Compound	Space group	Method	Remark	Formation energy [eV per atom]
tetragonal NbNiGe	P4/nmm, tetragonal	LAK	-	-0.4
hexagonal Mg7Sn	P-6m2, hexagonal	SCAN	-	-0.1
orthorhombic RhPtCuAl	Pmmm, orthorhombic	HSE06	-	-0.8
orthorhombic InAl2NP2	Imm2, orthorhombic	HSE06	doubtful: it includes the strain energy of another functional's geometry	-0.6
orthorhombic MgCdSe2	Pmc21, orthorhombic	r2SCAN	-	-1.1
cubic PdCu7	Fm-3m, cubic	r²SCAN+rVV10	-	0.0
tetragonal Zn4Se3Te	I-42m, tetragonal	r²SCAN+D4	-	-0.8
ScTiAu4Al2	P4/mmm	PBEsol	-	-0.6
cubic HfV3C4	Pm-3m, cubic	HSE06	-	-0.5
rhombohedral Cr2MoMn	R-3m, rhombohedral	AM05	doubtful: it includes the strain energy of another functional's geometry	0.1
orthorhombic Au5Al3	Cmmm, orthorhombic	HSE06	-	-0.3
hexagonal HfZrCS	P63mc, hexagonal	OFR2	-	-1.5